DFT results

O-site F in amorphous In-Ga mixed oxide ([In]:[Ga] = 1:1), averaged over sites
functional: HSE06
remark: a learned potential made the glass; not checked against measurements; some sites trap no further electrons; some of its traps are shallow in r2SCAN, and may ionise in a larger cell
trap depth E_c − E_t (-/+): -0.77 eV

HF adsorbed on fluorinated wurtzite ZnO(10-10), with 11.9 F per nm², coverage 0.75 per nm², intact
functional: HSE06-D3//r²SCAN+rVV10
remark: not checked against measurements; the surface is metastable, as it has a lower form; at best metastable, as a reacted form is lower in r2SCAN+rVV10
adsorption energy E_ads (negative = exothermic): -0.43 eV